{"formula": "ZnInGaO4", "sg": "R3m", "case": "Er replacing Ga, using elemental reference phases for the atomic chemical potentials", "xc": "HSE06", "remark": "the guest's 4f shell is frozen; not checked against measurements", "formation energy with Fermi level in mid gap [eV]": -3.02, "most stable charge with Fermi level in mid gap [e]": 0.00, "formation energy with Fermi level at valence band top (charge 0) [eV]": -3.02}
{"formula": "cubic Dy2O3", "case": "Mg replacing Dy, Wyckoff site 8a, coordination number 6 with O ligands, mean distance 2.28 Å, each chemical potential equal to the energy per atom of the pure element", "xc": "r2SCAN with HSE06 band edges", "remark": "the guest's 4f shell is frozen; not checked against measurements", "formation energy with Fermi level in mid gap [eV]": 3.71, "most stable charge with Fermi level in mid gap [e]": -1}
{"formula": "3C-SiC", "sg": "F-43m", "case": "N replacing C, using elemental reference phases for the atomic chemical potentials", "xc": "rev-vdW-DF2 with HSE06 band edges", "remark": "not checked against measurements", "formation energy with Fermi level in mid gap [eV]": -1.76, "most stable charge with Fermi level in mid gap [e]": 1}
{"formula": "ZrO2", "sg": "P42/nmc", "case": "W on Zr's site, with the pure elements as reservoirs", "xc": "HSE06", "remark": "a hybrid suits this metal reservoir poorly; not checked against measurements", "formation energy with Fermi level in mid gap [eV]": 4.55, "most stable charge with Fermi level in mid gap [e]": 2, "formation energy with Fermi level at valence band top (charge +2) [eV]": -1.19, "formation energy with Fermi level at valence band top (charge +1) [eV]": 2.31, "formation energy with Fermi level at valence band top (charge 0) [eV]": 6.25, "formation energy with Fermi level at valence band top (charge -4) [eV]": 26.50}
{"formula": "Al7BN8", "sg": "Cm", "case": "Sn on B's site, an ordered alloy, with the pure elements as reservoirs", "xc": "HSE06", "remark": "not checked against measurements", "formation energy with Fermi level in mid gap [eV]": 1.25, "most stable charge with Fermi level in mid gap [e]": 1, "formation energy with Fermi level at valence band top (charge +1) [eV]": -1.28, "formation energy with Fermi level at valence band top (charge -1) [eV]": 6.25}
{"formula": "ordered In0.75Al0.25As", "sg": "P-43m", "case": "C in an interstitial position, ordered structure, atoms exchanged with the bulk elements", "xc": "HSE06", "remark": "a lower state may be missing; not checked against measurements", "formation energy with Fermi level in mid gap [eV]": 4.56, "most stable charge with Fermi level in mid gap [e]": 1, "formation energy with Fermi level at valence band top (charge +2) [eV]": 3.94, "formation energy with Fermi level at valence band top (charge +1) [eV]": 4.04, "formation energy with Fermi level at valence band top (charge 0) [eV]": 4.82}
{"formula": "bixbyite In2O3", "sg": "Ia-3", "case": "Bi on In's site, on the 24d site with 6 O neighbours at a mean 2.19 Å, with the pure elements as reservoirs", "xc": "HSE06", "remark": "not checked against measurements", "formation energy with Fermi level in mid gap [eV]": 1.16, "most stable charge with Fermi level in mid gap [e]": 2, "formation energy with Fermi level at valence band top (charge +2) [eV]": -1.45, "formation energy with Fermi level at valence band top (charge +1) [eV]": 0.21, "formation energy with Fermi level at valence band top (charge 0) [eV]": 1.96}
{"formula": "2H-WSe2", "case": "Co in an interstitial position, using elemental reference phases for the atomic chemical potentials", "xc": "rev-vdW-DF2 with HSE06 band edges", "remark": "a lower state may be missing; not checked against measurements", "formation energy with Fermi level in mid gap [eV]": 2.05, "most stable charge with Fermi level in mid gap [e]": 0.00}
{"formula": "polar orthorhombic HfO2", "sg": "Pca2_1", "case": "C in an interstitial position, using elemental reference phases for the atomic chemical potentials", "xc": "r2SCAN with HSE06 band edges", "remark": "a lower state may be missing; not checked against measurements", "formation energy with Fermi level in mid gap [eV]": 5.90, "most stable charge with Fermi level in mid gap [e]": 2}
{"formula": "ordered Ge0.25Si0.75", "sg": "P-4m2", "case": "Ir replacing Ge, ordered structure, atoms exchanged with the bulk elements", "xc": "r2SCAN with HSE06 band edges", "remark": "not checked against measurements", "formation energy with Fermi level in mid gap [eV]": 0.34, "most stable charge with Fermi level in mid gap [e]": 1}
{"formula": "3R-MoS2", "sg": "R3m", "case": "P replacing S, Wyckoff site 3a, coordination number 3 with Mo ligands, mean distance 2.40 Å, each chemical potential equal to the energy per atom of the pure element", "xc": "rev-vdW-DF2 with HSE06 band edges", "remark": "not checked against measurements", "formation energy with Fermi level in mid gap [eV]": 1.15, "most stable charge with Fermi level in mid gap [e]": -1}
{"formula": "ScAl7N8", "sg": "Cm", "case": "interstitial C, an ordered alloy, with the pure elements as reservoirs", "xc": "r2SCAN with HSE06 band edges", "remark": "a lower state may be missing; not checked against measurements", "formation energy with Fermi level in mid gap [eV]": 5.23, "most stable charge with Fermi level in mid gap [e]": 1}